Computed values

DD-RSH-CAM predicts that Y3GaO6 (space group Cmc21, #36) has a strong optical absorption onset E_onset at 10 μm⁻¹ of 7.468 eV, a reflectivity R(λ = 589 nm) of 8.651 %, a RI at 589 nm of 1.833, a k at 589 nm of 0.000, a RI at 193 nm of 2.102 and a k at 193 nm of 0.000.

DD-r2SCANH gives As2S2Te (space group R3m) a calculated Eg^dir of 1.077 eV.

mBEEF predicts that WN (space group P63/mmc) has a density of states N(E) averaged over approximately EF ± 0.2 eV of 0.485 states/eV per atom.

SevenNet-l3i5 (machine-learned potential) predicts that IrBiSe (space group P213) (-1.6% uniaxial strain along [111]) has a mean atomic volume of 21.6 Å³ per atom.

HSE gives Pd2AlSn (space group P21/c, #14) (-2.4% [001] uniaxial strain) (remark: doubtful) an E(ε) − E(0) of 3.571 meV atom⁻¹.

LDA gives SnGe4Si7 (space group Cm, #8) (-1% (010) biaxial strain) a mean atomic volume of 21.4 Å³ per atom.

HSE06+D3 predicts that C5H5ClIN (space group P21/m) has a calculated bandgap energy of 3.07 eV.

MS-PBEl gives C4H4Br2 (space group P-1) a calculated Eg^dir of 3.307 eV.

r²SCAN gives Mo3Au (space group Pm-3n) a calculated bandgap energy of 0.00 eV.

PET-MAD-S 1.6 (machine-learned potential) gives ZrTa5B6 (space group C2/m, #12) (biaxially strained by +2% in the (001) plane, cell otherwise fixed) an E(ε) − E(0) of 16.80 meV atom⁻¹ and a half-trace of the in-plane stress tensor (compression negative) of 10.34 GPa.

GGA-PBEsol gives BaSnZrTiO6 (space group P4mm) (-0.75% biaxial strain in the (001) plane) (remark: doubtful) a directionally averaged hole effective mass (harmonic mean) of 0.677 m_0.

PBE0 predicts that La3YLu2O9 (space group P3m1, #156) (+1.5% [0001] uniaxial strain, lateral dimensions fixed) has a calculated bandgap energy of 6.08 eV.